## ScMo₂O₆ (space group P2₁, monoclinic)
Boltzmann equation in the hybrid HSE06 results
proportion of κ_lat carried by interband phonon tunnelling at 300 K in HSE06: 6.57 %
mean phonon Γ/ω (HSE06, 300 K): 1.9 %

## CdAlSbS (space group Pmn2₁, orthorhombic)
r²SCAN+rVV10 results
net magnetization: 0.00 μ_B/atom

## orthorhombic CrVO4 (space group Cmcm), start: r²SCAN
spin-polarised G₀W₀@r²SCAN (with PBEsol+U's spin-orbit coupling added) results
spin–orbit-corrected G₀W₀(r²SCAN) bandgap: 3.19 eV
energy separation between spin-up and spin-down conduction band minima from single-shot GW on r2SCAN with SOC: 0.00 eV
position of the lowest empty d state relative to the CBM from r²SCAN-based G₀W₀ with spin-orbit coupling: 0.00 eV

## BaCrReO₆ (space group P312, trigonal)
derived from displacements and Berry phases for the dielectric response (r²SCAN) results
lowest IR-active phonon frequency: 87 cm⁻¹

## zincblende CdSe (space group F-43m, cubic)
HSE results
calculated smallest valence-to-conduction band separation at the same k-point: 1.47 eV
ρ: 5.48 g/cm^3
energy relative to the most stable decomposition products: -432 meV per atom
lab value: band gap = 1.7 eV (zincblende, 300 K), density = 5.74 g/cm³ (zincblende, 300 K)

## CuGa₂AsTe₂ (space group I-4m2, tetragonal), temperature: 300, bands: hse06, carriers: holes, doping: 19
AMSET without the carriers' screening of phonons (r²SCAN's bands fitted to HSE06's, with spin-orbit coupling) results
hole mobility at 300 K (AMSET): 462 cm2/V·s
second-best-axis μp at 300 K computed with AMSET: 535 cm2/V·s
relative contribution of polar optical phonons to hole scattering in the pure crystal at 300 K: 92 %
polar optical phonon scattering rate of holes in the pure crystal at 300 K: 10.5 per ps
μh (p = 10¹⁹ cm⁻³, 300 K, AMSET): 150 cm2/V·s
p-type conductivity at p = 10¹⁹ cm⁻³ and 300 K (AMSET): 241 S/cm

## Zn₃Al₂S₆ (space group R3, rhombohedral), temperature: 300, grain: 1
r²SCAN results
highest principal lattice thermal conductivity (LTC) at 300 K from an r2SCAN phonon BTE calculation: 11.52 W/m-K
κL (avg., isotopically pure, 300 K, r2SCAN-BTE): 11.47 W/m-K
four-phonon contribution to the total scattering rate of heat-carrying phonons at 300 K (BTE, r2SCAN): 8.7 %
phonon mean-free-path at a normalised accumulated thermal conductivity of 0.5 at 300 K (Peierls–Boltzmann equation, r²SCAN): 234.4 nm
phononic thermal conductivity κph parallel to the crystallographic a axis at 300 K from the BTE at the r2SCAN level: 11.52 W/m-K
BTE-calculated b-direction phonon thermal conductivity κph at 300 K in r2SCAN: 11.52 W/m-K

## Y₂AsSe (space group R-3m, rhombohedral), spin-orbit: if heavy
phonons alone in r²SCAN, at 300 K results
resistivity due to electron-phonon scattering at 300 K: 18.25 uOhm cm
conduction-electron mean free path at 300 K calculated with r2SCAN plus any correction for spin-orbit interaction: 9.6 nm

## Al₂TeSe₂ (space group I4₁md, tetragonal)
r²SCAN with spin-orbit coupling results
r²SCAN spin-splitting energy ΔE at the VBM: 0.000 meV
linear-in-k spin-splitting parameter of the valence band edge from r²SCAN: 0.03 eV Å
proportion of Rashba-type spin texture at the VB edge calculated with r²SCAN: 0.00 %
r2SCAN spin splitting at the conduction band minimum: 0.000 meV
linear spin-splitting coefficient at the conduction band minimum (r2SCAN): 0.11 eV Å

## Li₂Nb₄O₁₁ (space group R-3c, rhombohedral)
r²SCANh results
remark: without LO-TO splitting
maximum zone-center phonon frequency (no LO-TO splitting): 883 cm⁻¹

## Hf₅N₄ (space group R-3m, rhombohedral)
r²SCAN results
plasma energy ħω_p (r2SCAN): 3.61 eV
r2SCAN square-wire resistivity ρ (w = 8 nm, T = 300 K): 94.6 uOhm cm
ρph(77 K) from Ziman's formula with r2SCAN: 11.75 uOhm cm
Drude mean free time of electrons at 300 K from the r2SCAN functional: 4.8 fs
r2SCAN phonon-limited TCR at 300 K: 0.396 % per K
maximum-to-minimum directional resistivity ratio: 1.13

## TaON (space group C2/m, monoclinic)
DD-RSH-CAM with spin-orbit coupling results
calculated Eg^dir − Eg (DD-RSH-CAM): 0.19 eV

## Ag2CdSiTe4 (space group I-42m)
Boltzmann equation in r²SCAN results
fractional contribution of intermode tunnelling to κph at T = 300 K from the phonon Boltzmann equation in r2SCAN: 9.56 %
κL,max/κL,min (r2SCAN, 300 K): 1.18
lowest directional κL at 300 K (r2SCAN): 0.88 W/m-K
mean relative phonon linewidth at 300 K (r2SCAN): 5.0 %
orientation-averaged phonon thermal conductivity at 300 K from r²SCAN Boltzmann transport calculations: 0.99 W/m-K

## BaCu₂Ge (space group R-3m, rhombohedral)
r²SCAN results
compression modulus: 59 GPa

## La₅IrSe₄ (space group I4/mmm, tetragonal)
r²SCAN results
width of the hyperbolic energy window: 0.00 eV
C* (CIE L*C*h): 3
CIE 1976 lightness (L*): 57
red–green coordinate a*: -3
yellowness (b*): -1
minimum plasma energy over polarizations: 2.24 eV

## MgBeSn₂As₄ (space group I-4, tetragonal)
r²SCAN+rVV10 results
enthalpy of formation: -0.30 eV per atom